Computed values

Zr4LiC2Bi (P-6m2) | HSE06 | density of states within about 0.2 eV of the Fermi level: 0.387 states/eV per atom
SiC (P-4m2), +0.5% biaxial strain in the (001) plane | HSE06 | density of states within about 0.2 eV of the Fermi level: 0.188 states/eV per atom
TaSn2S2Se4 (P3m1) | SCAN | density of states within about 0.2 eV of the Fermi level: 0.267 states/eV per atom
Sr2PtAl (R3m), -1.2% biaxial strain in the (0001) plane | r2SCAN | density of states within about 0.2 eV of the Fermi level: 0.741 states/eV per atom | mean Fermi velocity: 4.475 10⁵ m/s | energy relative to the unstrained cell: 2.435 meV/atom | mean in-plane stress, positive in tension: -0.965 GPa
Ag2Te2Se (C2/m), -3% biaxial strain in the (001) plane | PBEsol | density of states within about 0.2 eV of the Fermi level: 0.486 states/eV per atom | mean in-plane stress, positive in tension: -1.372 GPa
YZn2Ga2 (P4/nmm) | r2SCAN (remark: doubtful) | density of states within about 0.2 eV of the Fermi level: 0.214 states/eV per atom
InGaSe2Te (Cm) | HSE06+D3(BJ) | density of states within about 0.2 eV of the Fermi level: 0.066 states/eV per atom
TiPd2Au4 (C2/m) | LDA | density of states within about 0.2 eV of the Fermi level: 0.515 states/eV per atom
WNiGa (Cmmm) | r2SCAN (remark: doubtful: the average over energy may be far from the value at the Fermi level itself, and can even change the other way) | density of states within about 0.2 eV of the Fermi level: 0.553 states/eV per atom
V3Re5 (P4/mmm) | AM05 | density of states within about 0.2 eV of the Fermi level: 0.794 states/eV per atom
ordered NaSi0.75Ge0.25 (Pmm2), under biaxial strain of +1% in the (010) plane | WC | density of states within about 0.2 eV of the Fermi level: 0.268 states/eV per atom
RuPd8 (I4/mmm) | r2SCAN (remark: doubtful: two programs disagree under PBEsol) | density of states within about 0.2 eV of the Fermi level: 0.859 states/eV per atom
BaAuZn2Si (I4mm) | r2SCAN | density of states within about 0.2 eV of the Fermi level: 0.346 states/eV per atom | shear modulus (Hill average): 34.10 GPa | Young's modulus (Hill average): 87.98 GPa | elastic constant C11: 120.0 GPa | elastic constant C12: 33.22 GPa | elastic constant C13: 55.74 GPa
SnHg2STe2 (P-3m1) | rSCAN | density of states within about 0.2 eV of the Fermi level: 0.279 states/eV per atom
V7Mo (P4/mmm), cell parameters taken from Nb7Mo | PBEsol | density of states within about 0.2 eV of the Fermi level: 2.125 states/eV per atom
BaPb (P-1) | LDA | density of states within about 0.2 eV of the Fermi level: 0.487 states/eV per atom
Ta2Nb4FeIr (Pm), cell parameters taken from Ta2V4FeIr | HSE06 | density of states within about 0.2 eV of the Fermi level: 0.363 states/eV per atom
ZrHg2Sb (I-4m2), -1.6% biaxial strain in the (001) plane | PBEsol | density of states within about 0.2 eV of the Fermi level: 0.464 states/eV per atom | mean Fermi velocity: 4.711 10⁵ m/s | energy relative to the unstrained cell: 5.968 meV/atom | mean in-plane stress, positive in tension: -2.918 GPa
In4SnC2Te (P-6m2) | WC | density of states within about 0.2 eV of the Fermi level: 0.363 states/eV per atom
Ir2CuAl4 (R-3m), +1.5% biaxial strain in the (0001) plane, other dimensions held | rMS-RPBEl | density of states within about 0.2 eV of the Fermi level: 0.254 states/eV per atom
PdAg4Zn4 (I4/mmm) | mBEEF | density of states within about 0.2 eV of the Fermi level: 0.301 states/eV per atom
Lu2IrCo (P4/mmm), pressurized to 10 GPa | r2SCAN+SOC | density of states within about 0.2 eV of the Fermi level: 0.335 states/eV per atom | largest spin moment on one atom: 1.197 μB | largest orbital moment on one atom, in size: 0.033 μB
W5P4 (I4/m) | TASK | density of states within about 0.2 eV of the Fermi level: 0.286 states/eV per atom
ZrCo3Al2 (P4/mmm) | LDA | density of states within about 0.2 eV of the Fermi level: 0.590 states/eV per atom
KHg4Bi3 (P4/mmm), under biaxial strain of -4.5% in the (001) plane | HSE06 (remark: doubtful) | density of states within about 0.2 eV of the Fermi level: 0.346 states/eV per atom
V2ReS6 (Cm) | r2SCAN-L | density of states within about 0.2 eV of the Fermi level: 0.441 states/eV per atom
B8 AlP | r2SCAN | density of states within about 0.2 eV of the Fermi level: 0.126 states/eV per atom
NbW4Mo2 (Cm), under biaxial strain of -1.5% in the (001) plane | LAK | density of states within about 0.2 eV of the Fermi level: 0.364 states/eV per atom
Sr4Au3Sb (I4/mmm) | BLYP | density of states within about 0.2 eV of the Fermi level: 0.587 states/eV per atom
PuSn3 (Pm-3m) | HSE06 (remark: not the ground state) | density of states within about 0.2 eV of the Fermi level: 0.753 states/eV per atom | spin polarisation near the Fermi level: 41.32 % | shear modulus (Hill average): 31.28 GPa | Young's modulus (Hill average): 80.86 GPa | elastic constant C11: 90.66 GPa | elastic constant C12: 51.99 GPa
ZrRhAl5 (P4/mmm), under biaxial strain of -2.4% in the (100) plane | HSEsol | density of states within about 0.2 eV of the Fermi level: 0.235 states/eV per atom
ZrTe2 (R-3m) | HSE06+D3(BJ) | density of states within about 0.2 eV of the Fermi level: 0.139 states/eV per atom